First-principles data

r²SCAN run on WMoC2 [P-6m2] finished: formation energy = -0.17 eV atom⁻¹
r2SCAN+rVV10 run on ordered ZnGe0.5Si0.5As2 [I-4] finished: volume = 21.8 A^3/atom
GGA-PBE run on Ti3MoC4 [I4/mmm] finished: density ρ = 5.88 g/cm3, energy relative to competing phases = -5 meV atom⁻¹, cohesive energy per atom = 7.36 eV atom⁻¹, density of states at the Fermi level = 0.30 per eV per atom
HSE06 run on LuBi2O4Br [P4/mmm] finished: theoretical E_gap = 2.38 eV